Calculations on an O atom (bonded to 2 In and 1 Ga; 2.58 Å from the defect) at interstitial H (charge -1; as H on metal; nearest metals Ga at 1.6 Å, In at 2.0 Å, Ga at 2.9 Å, Ga at 3.1 Å and Ga at 3.1 Å) in underdense amorphous InGaZnO₄ of density 5.24 g/cm³ with r2SCAN (remark: such values missed their lab check; a learned potential made the glass; usually not the lowest form at this charge) yield a nuclear quadrupole coupling constant C_Q of ¹⁷O of 5.41 MHz and an electric field gradient asymmetry parameter of 0.55.